Computed values

Formula & Space group & Case & Functional & Remark & Result \\
\hline
rhombohedral Ti2CN & R-3m & in the unit cell of Hf2CN & PW91 & - & average DOS within approximately ±0.2 eV of the Fermi level 0.446 states/eV per atom; average Fermi velocity 4.657 10⁵ m/s \\
hexagonal SbSe & P63/mmc & - & r²SCAN & doubtful & average DOS within approximately ±0.2 eV of the Fermi level 0.485 states/eV per atom; average Fermi velocity 7.734 10⁵ m/s \\
trigonal Cu3TaTi2 & P3m1 & under an applied pressure of 15 GPa & rSCAN & - & average DOS within approximately ±0.2 eV of the Fermi level 0.884 states/eV per atom \\
rhombohedral Cu4Ru & R-3m & - & LDA & - & average DOS within approximately ±0.2 eV of the Fermi level 0.674 states/eV per atom \\
hexagonal NbMo2N3 & P-6 & -0.75% uniaxial deformation along [0001] & GGA-PBEsol & - & average DOS within approximately ±0.2 eV of the Fermi level 0.783 states/eV per atom; strain energy Es 0.999 meV atom⁻¹; σ_uniaxial (tensile > 0) -3.462 GPa \\
δ-Al3Pd2 & P-3m1 & - & AM05 & - & average DOS within approximately ±0.2 eV of the Fermi level 0.232 states/eV per atom \\
cubic NbAlPbLaO6 & F-43m & biaxial ε∥ = +2%, (111) plane & vdW-DF-cx & - & average DOS within approximately ±0.2 eV of the Fermi level 0.483 states/eV per atom \\
Zr5C2N3 & R-3m & +1.2% biaxial strain in the (0001) plane & GGA-PBE & - & average DOS within approximately ±0.2 eV of the Fermi level 0.247 states/eV per atom \\